{"compound": "α-cristobalite SiO2(101) slab bearing 4.9 single silanols (≡Si-OH) per square nanometer of surface", "system": "band of the bend of OH bonded to Si (mixed with the Si-O stretch of OH bonded to Si; motion of the slab's own bonds; the 2nd highest in wavenumber of 3 such; one mode per cell) at the reacting site before the step Hf-O-H* + TiCl4 → Hf-O-TiCl3* + HCl (earlier: HfCl4 binds at O-H and loses Cl as HCl, then H2O replaces the grafted group's Cl with OH, releasing HCl (three times)), 1.6 nm² cell", "method": "PBEsol", "remark": "such values missed their lab check in r2SCAN+rVV10", "harmonic vibrational wavenumber ν̃ [1/cm]": 991}